Computed values

At the DFT-r2SCAN level, Pt$_{6}$CuZn$_{10}$ in #162 shows an ε′(633 nm) of -14 and a dielectric loss factor ε″ at 633 nm wavelength of 9.8.
According to DFT-r2SCAN, TbCuSb$_{2}$ in #129 has a per-atom electron population of the occupied Tb(5d) states of 2.3, an E$_{F}$-referenced center of mass of the occupied Tb 5d partial DOS of -2.87 eV, a per-atom electron population of the occupied Cu(3d) states of 9.8, an E$_{F}$-referenced center of mass of the occupied Cu 3d partial DOS of -3.24 eV, a per-atom electron population of the occupied Sb(5s) states of 1.6 and an E$_{F}$-referenced center of mass of the occupied Sb 5s partial DOS of -9.69 eV.
According to r2SCAN+U+rVV10, α-MnCl$_{2}$·4H$_{2}$O has a magnetization M of 0.00 μB per atom.
At the DFT-r2SCAN level, Mo$_{2}$Rh$_{6}$Pt in #69 shows a hyperbolic window width of 0.00 eV and an average interband ε₂ between 800 and 2500 nm of 96.
At the DFT-r2SCAN level, YbReO3 in Pnma shows a magnetization M of 0.00 μB per atom.
At the DFT-r2SCAN level, TaZnAl in #38 shows a single-crystal elastic constant C44 of 122 GPa, a single-crystal elastic constant C55 of 117 GPa and a single-crystal elastic constant C66 of 119 GPa.
At the DFT-r2SCAN level, Nb$_{6}$VZn in #139 shows a mean Bader charge on niobium atoms of 0.09 e, a mean Bader charge on vanadium atoms of 0.17 e and a mean Bader charge on zinc atoms of -0.70 e.
According to DFT-r2SCAN, Ti3V2Al3 in Immm has a ΔH$_{f}$ of -0.31 eV/atom.
At the DFT-r2SCAN level, Nb$_{4}$Co$_{5}$As$_{5}$ in #82 shows a per-atom electron population of the occupied Nb(4d) states of 4.3, an occupied Nb 4d band centre relative to the VBM of -2.64 eV, a per-atom electron population of the occupied Co(3d) states of 8.0, an occupied Co 3d band centre relative to the VBM of -1.72 eV, a per-atom electron population of the occupied As(4s) states of 1.5 and an occupied As 4s band centre relative to the VBM of -11.56 eV.
At the DFT-r2SCAN level, SmOs$_{4}$B$_{4}$ in #86 shows a single-crystal elastic constant C16 of 17.4 GPa.
At the DFT-HSE06 level, Ag$_{2}$InAsSe$_{4}$ in #1 shows a theoretical E$_{gap}$ of 0.74 eV.
At the r2SCAN+rVV10 level, BaWS$_{4}$ in #88 shows a conduction-band effective mass of 1.70 m_0.
At the DFT-r2SCAN level, La$_{4}$AgGeO in #63 shows an interband contribution to ε$_{2}$ at 0.5 eV of 51, an interband contribution to ε$_{2}$ at 0.75 eV of 36, an interband contribution to ε$_{2}$ at 1 eV of 26, an interband contribution to ε$_{2}$ at 1.25 eV of 23, an interband contribution to ε$_{2}$ at 1.5 eV of 24 and an interband contribution to ε$_{2}$ at 2 eV of 12.
According to r2SCAN+rVV10, Cs$_{3}$LaBi$_{2}$S$_{6}$ in #12 has an E$_{hull}$ of 0.0 meV per atom, a cohesion energy of 3.87 eV/atom, a density ρ of 5.15 g/cm3 and a ΔE$_{f}$ with SOC of -1.299 eV/atom.
At the r2SCAN+rVV10 level, TlGdTe$_{2}$ in #166 shows a closest Gd–Te contact distance of 3.11 Å and a closest Tl–Te contact distance of 3.44 Å.
At the r2SCAN+U level, BaMn$_{2}$Si$_{2}$O$_{7}$ in #15 shows a single-crystal elastic constant C44 of 48.0 GPa, a single-crystal elastic constant C55 of 34.7 GPa, a single-crystal elastic constant C66 of 35.5 GPa, a single-crystal elastic constant C15 of 1.3 GPa, a single-crystal elastic constant C25 of -1.0 GPa and a single-crystal elastic constant C35 of 3.9 GPa.
According to r2SCAN+rVV10, Tm(OH)$_{2}$Cl in #11 has a K/G of 1.79, a longitudinal elastic wave velocity (v$_{l}$) of 4.41 km/s, a v$_{t}$ of 2.49 km/s, an average elastic wave velocity v$_{m}$ of 2.77 km/s, a Θ$_{D}$ of 369 K and a theoretical minimum κ$_{L}$ of 1.0 W m⁻¹ K⁻¹.
At the DFT-r2SCAN level, Zr$_{5}$NbRu$_{4}$ in #123 shows a spectral reflectance R(λ) at 450 nm of 50 %, a spectral reflectance R(λ) at 550 nm of 52 %, a spectral reflectance R(λ) at 633 nm of 56 % and a spectral reflectance R(λ) at 650 nm of 57 %.
At the DFT-r2SCAN level, Ta$_{2}$MnPt$_{9}$ in #123 shows a mean Bader charge on tantalum atoms of 1.87 e, a mean Bader charge on manganese atoms of 1.09 e and a mean Bader charge on platinum atoms of -0.54 e.
According to DFT-HSE06, trirutile Ta$_{2}$VO$_{6}$ has a maximum magnitude of the atomic-sphere moment μ(V) of 2.17 μ_B.
According to r2SCAN+rVV10, Cu$_{2}$HgSiTe$_{3}$S in #8 has an energy separation between the two highest valence bands of 0.08 eV.
At the DFT-r2SCAN level, Sc$_{4}$MgIr$_{2}$Ga in #166 shows a V$_{zz}$ at the Mg nucleus of -0.30 ×10²¹ V/m², a Mg quadrupolar asymmetry parameter η$_{Q}$ of 0.00, an absolute value of the nuclear quadrupole coupling constant of magnesium of 1.47 MHz, a Mg NQR frequency ν$_{NQR}$ (highest line) of 0.440 MHz, a V$_{zz}$ at the Ga nucleus of 0.84 ×10²¹ V/m² and a Ga quadrupolar asymmetry parameter η$_{Q}$ of 0.00.
At the DFT-r2SCAN level, Ca3YS4 in Cmmm shows a volume-normalised absorption cross-section of a small spherical particle in water over 400–700 nm of 2.5 μm²/μm³ and a volume-normalised absorption cross-section of a small spherical particle in water over 700–1350 nm of 31 μm²/μm³.
At the DFT-r2SCAN level, Ce3Nd5N8 in R-3m shows a volume of 16.8 Å³/atom.